Simulation summary

DFT (PBE) gives the (110) surface of Pt3Cu (Pmmm) (6.8 Å film) a N(E) within ~0.2 eV of E_F of 1.620 states/eV per atom.

DFT (PBE) gives the (001) facet of AlW2 (#69) (6.5 Å thick film) a N(E) within ~0.2 eV of E_F of 1.186 states/eV per atom.

PBE+D3(BJ) gives the (100) facet of CuSn4AuBi4 (#5) (13.2 Å thick film) a N(E) within ~0.2 eV of E_F of 0.450 states/eV per atom.

DFT (PBE) gives the (100) facet of VS2 (#136) (11.3 Å thick film) a N(E) within ~0.2 eV of E_F of 0.805 states/eV per atom.

DFT (PBEsol) gives the (100) facet of Co2NiSi6 (#71) (3.8 Å thick film) a N(E) within ~0.2 eV of E_F of 0.534 states/eV per atom.

r2SCAN+rVV10 gives the (11-20) facet of TaPbSe2 (#187) (8.5 Å thick film) (remark: doubtful) a N(E) within ~0.2 eV of E_F of 0.434 states/eV per atom.

r2SCAN meta-GGA predicts that the (100) facet of Co3Al8 (#12) (8.1 Å thick film) has a N(E) within ~0.2 eV of E_F of 0.397 states/eV per atom.

BLYP predicts that the (11-20) surface of Co2AsI (P-6m2) (10.8 Å film) has a N(E) within ~0.2 eV of E_F of 1.020 states/eV per atom.

r2SCAN meta-GGA gives the (11-20) surface of HfGa (P-6m2) (9.4 Å film) a N(E) within ~0.2 eV of E_F of 0.751 states/eV per atom.

DFT (PBE) gives a slab cut parallel to the (100) plane of PdSi (thickness of about 11 Å, with substitution of the outermost Si by Ge) a N(E) within ~0.2 eV of E_F of 0.475 states/eV per atom.

DFT (PBE) gives the (0001) facet of α-Ti2O3 (4.7 Å thick film) a N(E) within ~0.2 eV of E_F of 0.666 states/eV per atom.

r2SCAN meta-GGA gives the (10-10) facet of C14 ScOs2 (4.5 Å thick film) a N(E) within ~0.2 eV of E_F of 1.302 states/eV per atom.

DFT-LDA predicts that NbWN2Cl2 (Cm) has a N(E) within ~0.2 eV of E_F of 0.296 states/eV per atom.

SCAN gives 3R-NbS2 a N(E) within ~0.2 eV of E_F of 0.841 states/eV per atom and a mean magnitude of the group velocity on the Fermi surface of 2.455 10⁵ m/s.

DFT (PBEsol) gives a slab cut parallel to the (110) plane of LaSe (thickness of about 8 Å, with substitution of the outermost La by Y) a N(E) within ~0.2 eV of E_F of 0.612 states/eV per atom.

r2SCAN meta-GGA gives the (001) facet of FeSi-type CrSi (11.4 Å thick film) (remark: doubtful) a N(E) within ~0.2 eV of E_F of 0.886 states/eV per atom.